Simulation summary

According to DD-RSH-CAM, interstitial Au in zinc-blende InP in F-43m (remark: a lower state may be missing; this method missed its lab check) has a highest stable charge of 1 e and a lowest stable charge of 0.00 e.

According to PBEsol (partly with r²SCAN force constants) + T-matrix and Boltzmann transport, N in an interstitial position (N<sub>i</sub>) in cubic C in Fd-3m (neutral charge state, 1 unpaired electron, defect concentration 1 × 10²⁰ cm⁻³, T = 300 K, RTA) (remark: the same calculation in r2SCAN missed its lab check; leaves out scattering by the defect's spin or reorientation; from a small supercell, whose images affect the defect strongly) has a phonon frequency (below which 50% of the heat is carried) of 6.1 THz and a phonon mean free path (below which 50% of the heat is carried) of 1400 nm.

According to r²SCAN, an H atom (neighbours Ga at 1.69 Å (which has 4 O), Ga at 1.83 Å (4 O); nearest O at 2.31 and 2.35 Å) at interstitial H (charge -1; as H on metal; nearest metals Ga at 1.7 Å, Ga at 1.8 Å, Ga at 2.3 Å, Ga at 2.8 Å and In at 3.3 Å) in In-Ga-O in the amorphous phase (In:Ga at. ratio 1:5) (remark: such values missed their lab check, which had only other elements; a learned potential made the glass; usually not the lowest form at this charge) has a quadrupole coupling C_Q of ²H of -0.041 MHz and a field-gradient asymmetry η of 0.86.

At the r²SCAN with HSE06 band edges level, interstitial F in wurtzite InN in P63mc (with chemical potentials relative to the elements of -3.76 eV for F) (remark: an unsure finite-size correction; a lower state may be missing; not checked against measurements) shows a formation energy with Fermi level at valence band top (charge +1) of 3.27 eV, a formation energy with Fermi level at valence band top (charge -1) of 3.23 eV and a formation energy with Fermi level in mid gap of 2.90 eV.

At the HSE06 level, a C atom (bonded to 3 C at 1.63 to 1.64 Å and 1 Cl at 1.79 Å; bonded to the added Cl; 0.9 Å into the 4H-SiC from the interface at the Si face (0001) of 4H-SiC) at a C dangling bond (backed by three C, a C on a Si site of the top layer) with added Cl (charge 0; at the interface at the Si face (0001) of 4H-SiC) in a stack of model 4 of the polar SiO<sub>2</sub>/4H-SiC interfaces (remark: one small model of the interface) shows an intrinsic-atomic-orbital (IAO) charge of C (ground state) of 0.09 e.

According to r²SCAN+rVV10, one Li adatom on free-standing monolayer h-BN with a four-atom hole (one N and its three neighbours) whose 6 rim atoms are replaced by O (at the relaxed adatom position) has a Bader charge of Li of 0.91 e, a Hirshfeld moment of Li of 0.22 μB, a net spin moment of 1 μB and a shortest Li-O distance of 1.97 Å.

According to r²SCAN ΔSCF on r²SCAN+rVV10 geometries, a Cl atom (in CH3AlCl; bonded to Al; accepting 3 H bonds from N) of the adsorbed product of the step N-H* + AlMe2Cl → N-AlMeCl* + CH4 on AlN(10-10) with one NH<sub>2</sub> adsorbed at each top-layer Al site and one H at each top-layer N site (coverage 1.08 × 10¹⁴ cm⁻²) (remark: not checked against measurements; the product may have lower forms) has a core-level Cl 2p3/2 binding-energy shift (relative to Cl bonded to Al in gaseous AlMe2Cl) of -2.08 eV, an initial-state part of the Cl 2p3/2 shift (relative to Cl bonded to Al in gaseous AlMe2Cl) of -0.77 eV and a final-state (screening) part of the Cl 2p3/2 shift (relative to Cl bonded to Al in gaseous AlMe2Cl) of -1.31 eV.

According to HSE06, O vacancy near the amorphous HfO<sub>2</sub>/amorphous InGaZnO<sub>4</sub> interface (d<sub>int</sub> = 0.0 Å (in a-HfO<sub>2</sub>, from interface #1)) (remark: one site in one model; shallow levels aren't counted; includes a wider rearrangement of the stack; a lower structure may be missing) has a stable charge across the gap of amorphous InGaZnO4 of 2 e.

According to r²SCAN, an O atom (neighbours In at 2.02 Å (which has 4 O), In at 2.10 Å (6 O), In at 2.24 Å (4 O); 3.09 Å from the defect) at an O vacancy holding one H (charge 0; as H on metal; the missing O was bonded to 1 In, 1 Ga and 1 Zn; nearest metals Ga at 1.6 Å, In at 1.8 Å, Ga at 2.6 Å, Ga at 3.5 Å and Ga at 3.6 Å) in InGaZnO<sub>4</sub> (amorphous) (remark: a learned potential made the glass; the structure isn't a minimum in HSE06; this form is never the stable one in HSE06) has a net s spin on the atom (in its PAW sphere) of 0.007 electrons and a net p spin on the atom (in its PAW sphere) of 0.056 electrons.

According to scalar-relativistic r²SCAN, an isolated neutral Mg–Cr atom pair (lowest-energy spin-unrestricted solution found) has a net number of unpaired spins (0.45 Å apart) of 2, a net number of unpaired spins (0.5 Å apart) of 2, a net number of unpaired spins (0.6 Å apart) of 2, a net number of unpaired spins (0.7 Å apart) of 2, a net number of unpaired spins (0.8 Å apart) of 2 and a net number of unpaired spins (0.9 Å apart) of 2.

According to B2GP-PLYP-D3(BJ)//ωB97X-D3(BJ), the gas-phase dissociative electron attachment e⁻ + CHF2OCH3 → CHF2OCH2 + H⁻ (parent molecule: difluoromethyl methyl ether) (remark: not checked against measurements) has a thermochemical threshold energy at 0 K of 3.65 eV.

At the ωB97M-V//ωB97X-D3(BJ) level, the gas-phase dissociative electron attachment e⁻ + Ru(MeCp)(NH2) → Ru(NH2) + MeCp⁻ (remark: not checked against measurements) shows a thermochemical threshold energy at 0 K of 2.78 eV.

At the RPBE//rev-vdW-DF2 level, the reaction SiH2SiH2* → 2 SiH2* on Si-terminated PtSi(011) (axes b < a < c) (remark: not checked against measurements) shows a reaction energy (each species adsorbed separately) of 0.80 eV.

According to scalar-relativistic r²SCAN, an isolated neutral Mn–Te atom pair (lowest state found, E(AB) − E(A) − E(B)) (remark: not checked against measurements) has an interaction energy (0.7 Å apart) of 637.5 eV, an interaction energy (0.8 Å apart) of 397.0 eV, an interaction energy (0.9 Å apart) of 256.8 eV, an interaction energy (1 Å apart) of 167.2 eV, an interaction energy (1.1 Å apart) of 108.0 eV and an interaction energy (1.2 Å apart) of 70.10 eV.

At the harmonic transition-state theory on r²SCAN+rVV10//rev-vdW-DF2 level, CH<sub>3</sub>N(CH<sub>3</sub>)CHC(CH<sub>3</sub>)O* → CH<sub>3</sub>N(CH)CH<sub>3</sub>* + CH<sub>3</sub>CO* on Ni-terminated δ-Ni<sub>2</sub>Si(100) (b < a < c) (remark: the same calculation in rev-vdW-DF2 missed its lab check on barriers) shows a log10 of the forward rate constant in s⁻¹ (200 °C) of 0.7, a log10 of the forward rate constant in s⁻¹ (300 °C) of 3.2, a log10 of the forward rate constant in s⁻¹ (400 °C) of 4.9 and a log10 of the backward rate constant in s⁻¹ (300 °C, per site at unit coverages) of 5.0.

At the r²SCAN+rVV10 level, a surface Zr atom (bonded to 6 O, and to Cl of the adsorbate; 1.1 Å below the adsorbate-free surface's top heavy atom) beside the adsorbed product of the step O-H* + HfCl4 → O-HfCl3* + HCl on OH-terminated m-ZrO<sub>2</sub>(001) (7.5 bridging OH nm⁻²) (coverage 0.93 × 10¹⁴ cm⁻²) (remark: the product may have lower forms) shows a shortest bond length Zr-O of 2.00 Å, a longest bond length Zr-O of 2.29 Å and a bond length Zr-Cl (to the adsorbate) of 2.90 Å.

According to r²SCAN with HSE06 band edges, a Zn-for-Ta substitution (Zn<sub>Ta</sub>) in orthorhombic Ta<sub>3</sub>N<sub>5</sub> in Cmcm (8f Wyckoff site, 6 N neighbours, mean distance 2.09 Å) has a zero phonon line (electron capture at charge +1) of 1.30 eV, a relaxation energy (electron capture at charge +1) of 0.70 eV, a mean phonon energy (electron capture at charge +1) of 91 meV and a classical barrier to nonradiative capture (electron capture at charge +1) of 0.13 eV.

According to r²SCAN on r²SCAN+rVV10 geometries, an O atom (bonded to H and C) of intact adsorbed acetic acid on p(2×2) asymmetric-dimer reconstruction of clean Si(100) (coverage 0.85 × 10¹⁴ cm⁻²) has a Bader charge of O (ground state) of -1.19 e, a Bader charge of O (with the core hole, counting its charge) of -0.77 e and an adsorbate's gain of Bader electrons with the core hole (which overstates the charge transfer) of 0.38.

According to scalar-relativistic r²SCAN, an isolated neutral K–Tl atom pair (lowest-energy spin-unrestricted solution found) has a net number of unpaired spins (0.7 Å apart) of 2, a net number of unpaired spins (0.8 Å apart) of 2, a net number of unpaired spins (0.9 Å apart) of 2, a net number of unpaired spins (1 Å apart) of 2, a net number of unpaired spins (1.1 Å apart) of 2 and a net number of unpaired spins (1.2 Å apart) of 2.

At the HSE06 ΔSCF on r²SCAN+rVV10 geometries level, a surface Si atom (bonded to 3 O, and to F of the adsorbate; 1.2 Å below the adsorbate-free surface's top heavy atom; one of 2 alike) beside reacted NF3 (split into FNO (with O from the slab, with no bond to the surface) and 2 × F (on Si)) on amorphous SiO2 with 4.1 OH per nm² (coverage 0.69 per nm²) (remark: its lab check passed, but had no case like this; one small patch, and a learned potential made the glass; the surface is metastable, as it has a lower form; other products may be lower) shows a core-level Si 2p3/2 binding energy (from the vacuum level of the adsorbate-free surface, calibrated to one measured line) of 109.26 eV and a core-level Si 2p3/2 binding-energy shift (relative to the substrate's own line) of 0.34 eV.

According to HSE06 on r²SCAN geometries, an O atom (bonded to 3 In and 1 Ga; 3.04 Å from the defect) at interstitial H (charge +1; as a hydroxyl; nearest metals In at 2.5 Å, In at 2.6 Å, In at 2.8 Å, In at 2.9 Å and In at 2.9 Å) in In-Ga-O in the amorphous phase (In:Ga at. ratio 3:1) (remark: such values missed their lab check; a learned potential made the glass) has a quadrupole coupling C_Q of ¹⁷O of 2.61 MHz.

At the transition-state theory on RPBE//r²SCAN+rVV10 level, the reaction SiH4(g) → SiH3* + H* (dissociative adsorption; SiH3 goes to the Ge atom and H to the Si atom) at the two atoms of one dimer (bare Si and bare Ge) on clean 2×1 surface of pseudomorphic Si<sub>0.75</sub>Ge<sub>0.25</sub>(001) with the Si in-plane lattice parameter (in-plane strain −1.0%) (2.36 nm² simulation cell) (remark: r2SCAN+rVV10 missed its lab check on barriers; one random arrangement of the alloy) shows a log10 of the rate of crossing the barrier in s⁻¹ (from the gas at 1 Torr, per free site, 400 °C) of -1.3, a log10 of the rate of crossing the barrier in s⁻¹ (from the gas at 1 Torr, per free site, 600 °C) of -0.2, a log10 of the rate of crossing the barrier in s⁻¹ (from the gas at 1 Torr, per free site, 800 °C) of 0.4 and a log10 of the rate of crossing the barrier in s⁻¹ (from the gas at 1 Torr, per free site, 1000 °C) of 0.9.

At the PBEsol + Boltzmann transport with a constant relaxation time level, monoclinic Nb<sub>7</sub>As<sub>4</sub> in C2/m (r²SCAN geometry, b < c < a setting) (remark: the same calculation in r2SCAN missed its lab check on Hall coefficients for a constant mean free path; a component's sign depends on the scattering that is assumed) shows an ordinary weak-field Hall coefficient at 295 K (negative if electron-like) (averaged over directions) of -2.77 ×10⁻¹⁰ m³/C.

At the HSE06 on r²SCAN geometries level, SiGe (F-43m) with B on 3.7% of the Ge sites (8.7×10²⁰ cm⁻³) (ordered alloy, periodic array of neutral dopants, at the undoped r2SCAN lattice, no spin-orbit coupling) (remark: not checked against measurements) shows a Fermi level below the valence band edge of 0.328 eV and a Fermi level below the conduction band edge of 1.370 eV.

According to B2GP-PLYP-D3(BJ)//ωB97X-D3(BJ), the gas-phase dissociative ionization e⁻ + GeH(OMe) → GeH⁺ + OCH3 + 2 e⁻ (remark: not checked against measurements) has a thermochemical threshold energy at 0 K of 11.56 eV.

At the LAK on r²SCAN geometries level, an In atom (with a share of the trapped electrons; neighbours O at 2.15, 2.17, 2.27, 2.36 and 2.53 Å; nearest metal In at 2.90 Å; 3.18 Å from the defect) at interstitial H (charge -1; as a hydroxyl; nearest metals Zn at 2.2 Å, Zn at 2.7 Å, In at 2.7 Å, Zn at 2.7 Å and Zn at 2.8 Å) in amorphous oxide with a metal composition of In:Ga:Zn = 1:1:4 (remark: such values missed their lab check, which had only other elements; a learned potential made the glass; it may ionize in a larger cell; metals trap two of the electrons, and in HSE06 such forms are almost never as stable as charge +1) shows a quadrupole coupling C_Q of ¹¹⁵In of -220 MHz and a field-gradient asymmetry η of 0.66.

At the r²SCAN level, GaAs (F-43m) with C on 3.7% of the Ga sites (8.1×10²⁰ cm⁻³) (periodic array of neutral dopants, at the undoped r2SCAN lattice, site symmetry -43m) (remark: not checked against measurements) shows a mean nearest-neighbor distance of C of 2.172 Å, a displacement of C from the lattice site of 0.00 Å and a mean nearest-neighbor distance of the replaced atom in the undoped host of 2.454 Å.

At the HSE06+rVV10 on r²SCAN+rVV10 geometries level, one Na atom on free-standing monolayer h-BN with a Stone-Wales defect (where it lands from above, in a periodic sheet of 72 atoms) (remark: the atom heals the defect) shows a highest filled level relative to the vacuum (on the atom's side) of -3.21 eV and a lowest empty level relative to the vacuum (on the atom's side) of -1.84 eV.

According to PBEsol + Boltzmann transport with a constant relaxation time, cubic Pt<sub>3</sub>Al (r2SCAN-relaxed structure) (remark: the same calculation in r2SCAN missed its lab check on Hall coefficients for a constant mean free path; the lattice has imaginary phonons at 295 K in one or more functionals) has an ordinary weak-field Hall coefficient at 295 K (negative if electron-like) of 1.63 ×10⁻¹⁰ m³/C.

According to rev-vdW-DF2//r²SCAN+rVV10, the reaction Co* + H(Me2amd)(g) → Co(Me2amd)(g) + 0.5 H2(g) (Me2amd = N,N'-dimethylacetamidinate) at the added Co atom (originally bonded to 3 Co) on Co(0001) with an adatom (1.31 nm² cell) (remark: not checked against measurements) has an overall reaction energy per atom removed of 2.83 eV.

According to ωB97M-V//ωB97X-D3(BJ), gaseous MoCl2(PMe3)2⁺ (quartet, cation of: dichlorobis(trimethylphosphine)molybdenum) (remark: a ground state's spin is unsure) has an electronic energy of the doublet relative to the quartet of 0.02 eV.

According to PBE0-D3(BJ) on r²SCAN+rVV10 geometries, the reaction Si-CH3 + HF → Si-F + CH4 of one molecule with one Si-CH3 bond in methyl-terminated OSG (SiCOH) with Me/Si = 1.0 (Si<sub>22</sub>C<sub>22</sub>O<sub>33</sub>H<sub>66</sub> cell) (representative scissile bond of 1.84 Å, attacked Si center bearing 3 O and 1 C, departing C bearing 3 H and 1 Si, angled 110°, 111° and 113° from that bond) (remark: barely checked against measurements; the glass is a bond-switching model; probably about 0.2 eV too low, to judge by coupled cluster on molecules) has a transition-state energy (relative to the free gas and the empty glass) of 1.63 eV and an activation barrier (from the molecule's lowest state beside the bond) of 2.10 eV.